DFT results

Task: estimate the DFT-r2SCAN result for Mo (bcc) sigma-5 (210)[001] symmetric tilt boundary containing P (one solute per 0.89 nm² of boundary area) (remark: not checked against measurements).
Answer: surface binding energy of the solute relative to a substitutional site in bulk Mo, negative for binding, at the most stable site on either fracture surface -3.39 eV